First-principles data

Compound; Space group; System; Theory; Remark; Log10 of the solubility in Ar atoms per host atom (100 °C); Log10 of the solubility in Ar atoms per host atom (400 °C); Log10 of the solubility in Ar atoms per host atom (800 °C)
trimolybdenum silicide; Pm-3n, cubic; Ar_i, under 1 bar of Ar, if no compound forms; RPBE on rescaled r²SCAN geometries; "not checked against measurements; the small cell strains the interstitial, raising its energy"; -190.7; -108.9; -71.0
AlTiN2; I41/amd, tetragonal; Ar_i, Ar takes a site of N and pushes that atom out, under 1 bar of Ar, if no compound forms; PBEsol on rescaled r²SCAN geometries; "not checked against measurements; the small cell strains the interstitial, raising its energy"; -186.5; -106.6; -69.5